r2SCAN+rVV10 predicts that a free-standing (110) film of 3 cation layers cut from zinc blende (F-43m) ZnO (indexed on a 4.5 × 4.5 × 4.5 Å cell, bare) (remark: not checked against measurements) has a specific surface energy (mean of both faces) of 1.37 J/m^2, an excess energy over wurtzite bulk (P63mc) of 848.2 meV per cation, an energy of the crystal that it was cut from relative to the bulk wurtzite (P63mc) phase of 17.1 meV per cation and an absolute electrostatic potential energy difference between the vacuum regions on either side of the slab of 0.00 eV.
r2SCAN on r2SCAN+rVV10 geometries predicts that a free-standing (001) slab of polar orthorhombic (Pca21) HfO2 with 12 cation layers (polar axis c, 1×2 cell, with 1 × (O²⁻ added on the positive face and O²⁻ taken off on the negative face) per 52 Å² cell) (remark: not checked against measurements) has a specific surface energy (mean of both faces) of 2.07 J/m^2, an E_rel (reference: bulk monoclinic P21/c) of 343.6 meV per cation, a ΔE_bulk of the parent phase relative to the m-phase (P21/c) of 61.7 meV per cation and a vacuum level (VL) offset of the +P face with respect to the −P face of 0.03 eV.